alpha-quartz SiO2(10-10) carrying 7.6 vicinal silanols per square nanometre, band of the bend of OH bonded to Hf and Si (mixed with the Si-O stretch of O bonded to Hf and Si; the higher in wavenumber of 2 such; one mode per cell) at the reacting site after the step O-H* + HfCl4 → O-HfCl3* + HCl, in-plane cell area of 1.3 nm² by PBEsol (remark: not checked against measurements; the product may have lower forms; rough, from few k-points) -> infrared intensity (per cell, summed over both in-plane directions) 210 km/mol
In-Zn-O in the amorphous phase (In:Zn at. ratio 1:2), O atom (neighbours In at 2.07 Å (which has 5 O), In at 2.16 Å (5 O), In at 2.19 Å (6 O)), defect-free quenched configuration #6, spectral broadening 1 eV, measured ZnO peak used as the energy calibration standard by LAK with a full core hole on r2SCAN geometries (remark: not checked against measurements; a learned potential made the glass) -> peak cross-section of the O K-edge absorption (1st of 2 peaks) 0.93 Mb, peak cross-section of the O K-edge absorption (2nd of 2 peaks) 0.83 Mb
Ti3SiC2 (P63/mmc), interstitial O, another low site, O next to 3 Si and 2 Ti, 1.77 Å from the nearest ideal Si site by r2SCAN -> shortest O-Si distance 1.95 Å, shortest O-Ti distance 2.07 Å
SiH2(NEt2)2 adsorbed on bare wurtzite ZnO(10-10), intact molecule, surface coverage 0.54 nm^-2 by r2SCAN+rVV10 (remark: not checked against measurements; partly dissociated, with a bond stretched by over 18%) -> adsorption energy (negative if bound) -3.05 eV
CoH* → Co* + H* step on the (110) surface of CoSi2 with mixed Co/Si termination by RPBE//rev-vdW-DF2 (remark: this method puts whole depositions too far uphill) -> reaction energy (each species adsorbed separately) -0.15 eV
thermal atomic layer deposition of Mo on Mo(111) using Mo((CH3)3CN)2(N(CH3)2)2 followed by HCOOH, doses: 10 Pa for 2 s then 100 Pa for 10 s, with 5 s purges by a mean-field microkinetic model on rev-vdW-DF2 (worse than guessing on published processes) (remark: this model missed its lab check; the model has no sink for the precursor's carbon, so any that stays limits growth; saturation is unsure, as dense layers rebuild the surface; no growth of Mo, with solid C favoured; that may be false, as this functional puts deposition too far uphill) -> net Mo growth per cycle (100 °C) 0.00 atoms/nm²
Al2O3 on (0001)-oriented Al0.25Ga0.75N, Ga atom (bonded to 1 O at 1.85 Å and 2 N at 1.89 Å; 2.3 Å from the defect's centre; 0.8 Å into the Al0.25Ga0.75N from the interface at the Ga face (0001) of Al0.25Ga0.75N) at an N vacancy with added F (charge +2; 1.4 Å into the Al0.25Ga0.75N from the interface at the Ga face (0001) of Al0.25Ga0.75N) in a stack by r2SCAN ΔSCF on HSE06 geometries (remark: atoms' shifts narrowly missed their lab check; one small model of the interface; the glass has partly ordered) -> core-level Ga 2p binding-energy shift (relative to the same atom without the defect) 1.67 eV
protonolysis reaction IrF6 + (CH3)2NNH2 → Ir(CH3N(CH3)NH)F5 + HF in the gas phase by ωB97X-D3(BJ) -> activation entropy at 298 K and 1 bar (from separated reactants, doublet path) -158.6 J/(mol K), zero-point contribution to the activation enthalpy (from separated reactants, doublet path) -7.1 kJ/mol
dissociation of adsorbed CH3 into adsorbed CH2 and adsorbed H on the Si-terminated (011) surface of PtSi (b < a < c setting) precovered with 15.8 Si per nm², in-plane cell area 1.58 nm² by r2SCAN+rVV10//rev-vdW-DF2 (remark: the same calculation in rev-vdW-DF2 missed its lab check on clean surfaces' barriers; the surface itself rearranges; the layer rearranges into a lower form than its reference; the barrier may be too high, as the path starts above the reactants' lowest state; the search may have missed a lower arrangement of the layer) -> activation barrier from the adsorbed reactant 2.38 eV
[Sn(NH3)(OH)(H2O)2]+ in water, distorted seesaw, singlet by B3LYP-D4/C-PCM with no outer waters -> highest harmonic wavenumber 3820 cm-1
theta-aluminum(III) oxide (C2/m, no. 12), N dopant on an O site, 3-fold Al-coordinated O site, mean distance 1.83 Å, total magnetic moment 1 μB for q = +2 and 0 μB for q = +1, metastable configuration for q = +1 by HISS -> mass-weighted displacement ΔQ between the charge states (+2/+1) 2.84 amu^½ Å, largest displacement of an atom between the charge states (+2/+1) 0.40 Å
gas-phase ligand-exchange reaction RhF6 + BCl3 → RhClF5 + BCl2F by ωB97X-D3(BJ) -> activation entropy at 298 K and 1 bar (from separated reactants, quartet path) -125.1 J/(mol K), zero-point contribution to the activation enthalpy (from separated reactants, quartet path) -1.1 kJ/mol
4H-SiC(000-1), with one H on each top C atom, after replacing 3.1 H per nm² by I, 0.98 nm² cell by r2SCAN+rVV10 (remark: on the hexagonally stacked one of this polytype's two terraces; this method missed its lab check on level shifts) -> highest occupied level of the slab's upper half (relative to vacuum) -5.18 eV, lowest unoccupied level of the slab's upper half (relative to vacuum) -2.45 eV
HF-induced splitting of Si(OH)2F-OSi(OH)3 (SiO2 model cluster) at its Si–O bond under aqueous conditions, etchant at 1 mol/L, no additional explicit waters, associative path by ωB97M-V/SMD//B3LYP-D4 (remark: this method missed its lab check) -> gas-phase electronic part of the Gibbs energy barrier at 25 °C 49.6 kJ/mol, continuum solvation part of the Gibbs energy barrier at 25 °C 5.4 kJ/mol, zero-point part of the Gibbs energy barrier at 25 °C 5.2 kJ/mol, thermal enthalpy part of the Gibbs energy barrier at 25 °C -5.5 kJ/mol, entropic (-TΔS) part of the Gibbs energy barrier at 25 °C 40.5 kJ/mol
InGaZnO4 (amorphous, quench rate = 270 K/ps), O atom (neighbours Ga at 1.86 Å (which has 4 O), In at 2.25 Å (6 O), In at 2.32 Å (6 O)), lower-energy rearrangement of defect-free quenched sample 5, with a broadening of 1 eV, photon energies calibrated to the peak measured for ZnO by r2SCAN with half a core hole (remark: such values missed their lab check; a learned potential made the glass) -> onset of the O K-edge absorption (where the cross-section reaches 0.25 Mb) 531.58 eV, centroid of the O K-edge absorption (over 528 to 548 eV) 537.86 eV, peak energy of the O K-edge absorption (1st of 3 peaks) 533.8 eV, peak energy of the O K-edge absorption (2nd of 3 peaks) 535.8 eV, peak energy of the O K-edge absorption (3rd of 3 peaks) 539.3 eV
H-passivated InN(0001), reaction GeH4(g) + H* → GeH3* + H2(g) (exchange with a surface group; the molecule's H atom bonds to the surface group's H atom, and the rest of the molecule stays on the surface) at a surface In atom, θ(H) = 3/4, in-plane cell area 1.30 nm² by RPBE//r2SCAN+rVV10 (remark: not checked against measurements) -> adsorption energy before reaction (negative if bound) -0.05 eV, reaction energy (from the separated reactants to the separated products) -0.20 eV, reaction energy (from the separated reactants to the adsorbed products, before desorption) -0.14 eV, desorption energy of the gaseous product -0.06 eV
otherwise H-covered diamond(001)-2×1, reaction C2H2(g) → C2H2* (addition to dangling bonds; one C atom bonds to the bare site) at a bare C atom, H* on an C next to the site, 1.01 nm² cell by RPBE//r2SCAN+rVV10 (remark: not checked against measurements) -> adsorption energy before reaction (negative if bound) 0.00 eV, reaction energy (from the separated reactants to the product) -0.73 eV
thermal ALD of HfSi onto the Si-terminated HfSi(210) substrate (b < c < a axis convention) from Hf(N(CH3)2)4, then SiH3N(CH3)2, doses: 10 Pa for 2 s then 100 Pa for 10 s, with 5 s purges by a mean-field microkinetic model on optB88-vdW//rev-vdW-DF2 (worse than guessing on published processes) (remark: this model missed its lab check; growth from the precursor alone may be false; the model has no sink for the precursor's carbon, so any that stays limits growth; saturation is unsure, as dense layers rebuild the surface; no growth of HfSi, with solid C favoured; that may be false, as this functional puts deposition too far uphill) -> net Hf growth per cycle (200 °C) 0.00 atoms/nm², net Si growth per cycle (200 °C) 0.0062 atoms/nm², net Hf growth per cycle (300 °C) 0.00 atoms/nm², net Si growth per cycle (300 °C) 0.00 atoms/nm²
amorphous GeS2 network, reaction Ge-S + H2S → Ge-SH + H-S of one molecule with one Ge-S bond, for one 2.15 Å Ge–S bond chosen for its low-energy transition state, attacked Ge coordinated by 3 S, leaving S by 2 Ge, Ge–S–Ge angle 105° by r2SCAN on r2SCAN+rVV10 geometries (remark: not checked against measurements; a learned potential made the glass) -> energy of the molecule beside the bond before it reacts (relative to the free gas and the empty glass) -0.81 eV
thermal ALD of Pt on Pt(111) from Pt(MeCp)(CH3)3, then N2H4, doses: 10 Pa for 2 s then 100 Pa for 10 s, with 5 s purges by a mean-field microkinetic model on RPBE//rev-vdW-DF2 (worse than guessing on published processes) (remark: this model missed its lab check; the model has no sink for the precursor's carbon, so any that stays limits growth; no growth of Pt; that may be false, as this functional puts deposition too far uphill) -> net Pt growth per cycle (100 °C) 0.00 atoms/nm², net Pt growth per cycle (200 °C) 0.00 atoms/nm², net Pt growth per cycle (300 °C) 0.00 atoms/nm², net Pt growth per cycle (400 °C) 0.00 atoms/nm²
wurtzite AlN (P63mc), C on N's site next to C on N's site, charge +3, spin 1/2, about Cs symmetry, nucleus: Al with 3 N at 1.81 to 2.19 Å, 2 C at 1.93 to 2.24 Å and 2 Al at 2.61 Å, 2.24 Å from the atom with the most spin by HSE06 (remark: the sign means little, as η is near 1) -> quadrupole coupling eQVzz/h of ²⁷Al -20.0 MHz, field-gradient asymmetry η 0.98
RuSi (Pm-3m), Mn migration by the vacancy mechanism, on Ru's site, paired with a vacancy of Ru by r2SCAN (remark: this method missed its lab check; an upper bound; sensitive to the numerical settings) -> activation energy of diffusion at a fixed vacancy concentration 3.96 eV
Ge(111), with one H on each top Ge atom, etch step (*Ge)GeI3 + I(g) → *Ge• + GeI4(g) (I• breaking the last Ge-Ge back bond), 1.25 nm² cell by RPBE//r2SCAN+rVV10 (remark: r2SCAN+rVV10 missed its lab check on barriers; a barrierless path may exist; its electronic state is in doubt; other bonds change too; semilocal DFT tends to lower or remove radicals' barriers) -> reverse barrier (from the adsorbed products) 1.37 eV
a parallel bilayer of MgCl2 on SnS2 in AbC BcA stacking, sites lettered from the bottom, anions in capitals, strained to a common lattice by HSE06 on r2SCAN+rVV10 geometries (remark: not checked against measurements) -> calculated band gap 2.45 eV
Ga-Zn-O in the amorphous phase (Ga:Zn at. ratio 1:1), O atom (bonded to 1 Ga and 2 Zn; 2.78 Å from the defect) at interstitial H (charge -1; as H on metal; nearest metals Zn at 1.6 Å, Zn at 1.8 Å, Ga at 2.8 Å, Zn at 2.9 Å and Zn at 2.9 Å) by LAK on r2SCAN geometries (remark: such values missed their lab check; a learned potential made the glass; usually not the lowest form at this charge) -> quadrupole coupling C_Q of ¹⁷O 5.26 MHz
amorphous oxide with a metal composition of In:Ga:Zn = 1:3:6, Ga atom (bonded to 4 O at 1.82 to 1.89 Å) (the lower in coupling of 2 such), quenched structure 7, no defects by r2SCAN (remark: such values missed their lab check; a learned potential made the glass) -> quadrupole coupling C_Q of ⁷¹Ga 13.0 MHz, field-gradient asymmetry η 0.37
In-Zn-O in the amorphous phase (In:Zn at. ratio 5:1), In atom (bonded to 6 O at 2.10 to 2.44 Å), quenched structure 7, no defects by HSE06 on r2SCAN geometries (remark: such values missed their lab check, which had only other elements; a learned potential made the glass) -> quadrupole coupling C_Q of ¹¹⁵In -248 MHz
wurtzite GaN (P63mc), Be on Ga's site next to Ca on Ga's site, net spin 0 μB at charge 0 and 1 μB at charge -1 by HSE06 -> mass-weighted displacement ΔQ between the charge states (0/-1) 5.04 amu^½ Å, largest displacement of an atom between the charge states (0/-1) 0.76 Å
interstitial carbon near the 4H-SiC(1-100)/SiO2 interface, d = 1.2 Å into a-SiO2 (interface 2), coordination 1 C + 3 Si for charge +2 and 4 Si for charge -2 by HSE06 (remark: one site in one model; includes a wider rearrangement of the stack; its rebonding leaves an atom further out short of a bond; the defect moves or rebonds away from this site; not converged with the cell's size; its depth differs with its charge; this method missed its lab check) -> effective correlation energy U (charge +1) 1.13 eV
second transition state in the aqueous oxidation of the Si-Si bond of SiF2-Si on an edge of a ten-atom cage cut from silicon and capped with H, as on a (100) face (a cluster model of silicon) by H2O2 with HCl, 3 further explicit waters, etchant at 1 mol/L, its parts already together, multistep oxidation; at this point: 2 Si-O bonds form, Si-Si breaks, O-O breaks and H transfer by B3LYP-D4/C-PCM -> Si-Si distance (bond to the leaving group) 2.425 Å, magnitude of the imaginary frequency 388 cm-1, Si-O distance (forming bond) 2.858 Å, angle between the forming bond and the bond to the leaving group 105 degrees
surface reaction CH2CNCH2* → CH2NCCH* + H* over η2-CuAl(001) (Al/Cu termination, b < c < a setting) by harmonic transition-state theory on rev-vdW-DF2 (remark: this method missed its lab check on barriers) -> log10 of the forward rate constant in s⁻¹ (200 °C) -2.6, log10 of the forward rate constant in s⁻¹ (300 °C) 0.3, log10 of the forward rate constant in s⁻¹ (400 °C) 2.4, log10 of the backward rate constant in s⁻¹ (300 °C, per site at unit coverages) 2.2
In-Zn-O in the amorphous phase (In:Zn at. ratio 1:3), O atom (bonded to 4 Zn; 3.91 Å from the defect) at interstitial H (charge +1; as a hydroxyl; nearest metals Zn at 2.3 Å, Zn at 2.4 Å, Zn at 2.5 Å, Zn at 2.8 Å and In at 3.3 Å) by HSE06 on r2SCAN geometries (remark: such values missed their lab check; a learned potential made the glass; includes a lasting rearrangement of the glass) -> quadrupole coupling C_Q of ¹⁷O 2.39 MHz